Calculated properties

[HSE06 ΔSCF on r²SCAN+rVV10 geometries] α-cristobalite SiO2(101) with 4.9 Q³ silanols/nm², Si atom (in C4H12NO3Si; bonded to N and 2 C, and to O of the surface) of the adsorbed product of the step O-SiMe2(NMe2)* + O3 → O-SiMe2(NMeCH2-OOOH)* (earlier: SiMe2(NMe2)2 binds at O-H and loses NMe2 as HNMe2), coverage 0.61 per nm² (remark: not checked against measurements; the product may have lower forms): core-level Si 2p3/2 binding-energy shift (relative to Si bonded to 2 N and 2 C in gaseous SiMe2(NMe2)2) = 1.21 eV
[r²SCAN ΔSCF on r²SCAN+rVV10 geometries] Si(100)-(2×1), with one H on each dimer atom, Si atom (in Cl2HSi; bonded to H and 2 Cl, and to Si of the surface) of the adsorbed product of the step Si-H* + SiHCl3 → Si-SiHCl2* + HCl, coverage 0.85 per nm² (remark: not checked against measurements; the product may have lower forms): core-level Si 2p3/2 binding-energy shift (relative to Si bonded to H and 3 Cl in gaseous SiHCl3) = -3.14 eV, initial-state part of the Si 2p3/2 shift (relative to Si bonded to H and 3 Cl in gaseous SiHCl3) = -1.03 eV, final-state (screening) part of the Si 2p3/2 shift (relative to Si bonded to H and 3 Cl in gaseous SiHCl3) = -2.11 eV
[HSE06 ΔSCF on r²SCAN+rVV10 geometries] InGaZnO4 (amorphous, 6.9 surface OH per nm²), Si atom (in C3H9Si; bonded to 3 C, and to O of the surface) of reacted SiMe3Cl (split into C3H9Si (on O) and Cl (on In)), coverage 0.86 per nm² (remark: not checked against measurements; one small patch, and a learned potential made the glass; the surface is metastable, as it has a lower form; other products may be lower): core-level Si 2p3/2 binding-energy shift (relative to Si bonded to 3 C and Cl in gaseous SiMe3Cl) = -0.74 eV
[RPBE ΔSCF on r²SCAN+rVV10 geometries] bare Cu(111), Si atom (bonded to 2 N and 2 C) of intact adsorbed SiMe2(NMe2)2, coverage 1.14 per nm² (remark: not checked against measurements; the hole is probably overscreened in this small cell): core-level Si 2p3/2 binding-energy shift (relative to Si bonded to 2 N and 2 C in gaseous SiMe2(NMe2)2, after adding the adsorbate-free surface's work function) = 0.54 eV
[HSE06 ΔSCF on r²SCAN+rVV10 geometries] hydroxylated (-111) surface of monoclinic HfO2 with 2.3 terminal and 2.3 bridging OH groups per nm², Si atom (bonded to 3 H, and to O of the surface) of intact adsorbed SiH4, coverage 0.76 per nm² (remark: not checked against measurements): core-level Si 2p3/2 binding-energy shift (relative to Si bonded to 4 H in gaseous SiH4) = -1.04 eV
[HSE06 ΔSCF on r²SCAN+rVV10 geometries] β-Si3N4(0001) surface with 6.0 NH2 and 6.0 NH groups per nm², Si atom (in Cl4H2NSi2; bonded to N, Cl and Si, and to N of the surface) of the adsorbed product of the step N-Si(SiCl3)Cl2* + NH3 → N-Si(SiCl3)Cl(NH2)* + HCl (earlier: Si2Cl6 binds at N-H and loses Cl as HCl; SiCl3 = trichlorosilyl), coverage 0.67 per nm² (remark: not checked against measurements; the product may have lower forms): core-level Si 2p3/2 binding-energy shift (relative to Si bonded to 3 Cl and Si in gaseous Si2Cl6) = -3.45 eV
[r²SCAN ΔSCF on r²SCAN+rVV10 geometries] bare Si0.5Ge0.5(100) in the p(2×2) buckled-dimer reconstruction, Si atom (in C3H9Si; bonded to 3 C, and to Ge of the surface) of reacted SiMe3Cl (split into C3H9Si (on Ge) and Cl (on Si)), coverage 0.82 per nm² (remark: not checked against measurements; one random arrangement of the alloy; other products may be lower): core-level Si 2p3/2 binding-energy shift (relative to Si bonded to 3 C and Cl in gaseous SiMe3Cl) = -2.14 eV, initial-state part of the Si 2p3/2 shift (relative to Si bonded to 3 C and Cl in gaseous SiMe3Cl) = -0.01 eV, final-state (screening) part of the Si 2p3/2 shift (relative to Si bonded to 3 C and Cl in gaseous SiMe3Cl) = -2.13 eV
[PBEsol ΔSCF on r²SCAN+rVV10 geometries] bare CoSi2(111), ending in a Si-Co-Si trilayer, Si atom (bonded to O and 3 C) of intact adsorbed SiMe3(OH), coverage 0.91 per nm² (remark: not checked against measurements; the hole is probably overscreened in this small cell): core-level Si 2p3/2 binding-energy shift (relative to Si bonded to O and 3 C in gaseous SiMe3(OH), after adding the adsorbate-free surface's work function) = 0.35 eV
[r²SCAN ΔSCF on r²SCAN+rVV10 geometries] clean Ru(0001), Si atom (bonded to H, and to 3 Ru of the surface) of intact adsorbed SiH2, coverage 0.99 per nm² (remark: not checked against measurements; partly dissociated, with a bond stretched by over 18%; at best metastable, as a reacted form is lower): core-level Si 2p3/2 binding-energy shift (relative to Si bonded to 2 H in gaseous SiH2, after adding the adsorbate-free surface's work function) = -4.06 eV, initial-state part of the Si 2p3/2 shift (relative to Si bonded to 2 H in gaseous SiH2, after adding the adsorbate-free surface's work function) = 0.35 eV, final-state (screening) part of the Si 2p3/2 shift (relative to Si bonded to 2 H in gaseous SiH2, after adding the adsorbate-free surface's work function) = -4.41 eV
[PBEsol ΔSCF on r²SCAN+rVV10 geometries] bare, unpassivated (110) RuAl, Si atom (in ISi; bonded to I, and to 2 Ru of the surface) of reacted SiI4 (split into ISi (on Ru) and 3 × I (on Ru)), coverage 1.00 per nm² (remark: not checked against measurements; other products may be lower): core-level Si 2p3/2 binding-energy shift (relative to Si bonded to 4 I in gaseous SiI4, after adding the adsorbate-free surface's work function) = -4.17 eV
[HSE06 ΔSCF on r²SCAN+rVV10 geometries] Al2O3 (amorphous, 7.2 surface OH per nm²), Si atom (bonded to 3 Cl and Si) of intact adsorbed Si2Cl6, coverage 0.90 per nm² (remark: not checked against measurements; one small patch, and a learned potential made the glass; the surface is metastable, as it has a lower form; a bond of the surface opens): core-level Si 2p3/2 binding-energy shift (relative to Si bonded to 3 Cl and Si in gaseous Si2Cl6) = -1.57 eV
[r²SCAN ΔSCF on r²SCAN+rVV10 geometries] (2×2) phase of fcc-site O on Ir(111) at 1/4 ML coverage, Si atom (bonded to O and 3 Ir of the surface) of reacted SiH3 (split into Si (on Ir and O), OH (with O from the slab, with no bond to the surface) and 2 × H (on Ir)), coverage 0.98 per nm² (remark: not checked against measurements; other products may be lower): core-level Si 2p3/2 binding-energy shift (relative to Si bonded to 4 H in gaseous SiH4, after adding the adsorbate-free surface's work function) = -0.96 eV, initial-state part of the Si 2p3/2 shift (relative to Si bonded to 4 H in gaseous SiH4, after adding the adsorbate-free surface's work function) = 2.63 eV, final-state (screening) part of the Si 2p3/2 shift (relative to Si bonded to 4 H in gaseous SiH4, after adding the adsorbate-free surface's work function) = -3.59 eV
[r²SCAN ΔSCF on r²SCAN+rVV10 geometries] bare, unpassivated (110) GaAs, Si atom (in Cl3Si; bonded to 3 Cl, and to As of the surface) of reacted SiCl4 (split into Cl3Si (on As) and Cl (on Ga)), coverage 0.74 per nm² (remark: not checked against measurements; other products may be lower): core-level Si 2p3/2 binding-energy shift (relative to Si bonded to 4 Cl in gaseous SiCl4) = -2.38 eV, initial-state part of the Si 2p3/2 shift (relative to Si bonded to 4 Cl in gaseous SiCl4) = -0.18 eV, final-state (screening) part of the Si 2p3/2 shift (relative to Si bonded to 4 Cl in gaseous SiCl4) = -2.20 eV
[RPBE ΔSCF on r²SCAN+rVV10 geometries] clean Mo(110), Si atom (bonded to 2 H, and to 3 Mo of the surface) of intact adsorbed SiH4, coverage 0.89 per nm² (remark: not checked against measurements; partly dissociated, with a bond stretched by over 18%; at best metastable, as a reacted form is lower): core-level Si 2p3/2 binding-energy shift (relative to Si bonded to 4 H in gaseous SiH4, after adding the adsorbate-free surface's work function) = -2.53 eV
[PBEsol ΔSCF on r²SCAN+rVV10 geometries] clean Rh(111), Si atom (in C4H13NSi2; bonded to N and 3 C) of reacted SiMe3(NHSiMe3) (split into C4H13NSi2 (on Rh) and 2 × CH3 (on Rh)), coverage 1.01 per nm² (remark: not checked against measurements; other products may be lower; the hole is probably overscreened in this small cell): core-level Si 2p3/2 binding-energy shift (relative to Si bonded to N and 3 C in gaseous SiMe3(NHSiMe3), after adding the adsorbate-free surface's work function) = 0.22 eV
[HSE06 ΔSCF on r²SCAN+rVV10 geometries] hydroxylated β-Ga2O3(010), with 5.8 terminal OH and 5.8 bridging OH per nm², Si atom (in C3H9Si; bonded to 3 C, and to O of the surface) of the adsorbed product of the step O-H* + SiMe3(NMe2) → O-SiMe3* + HNMe2, coverage 0.73 per nm² (remark: not checked against measurements; the product may have lower forms): core-level Si 2p3/2 binding-energy shift (relative to Si bonded to N and 3 C in gaseous SiMe3(NMe2)) = -0.40 eV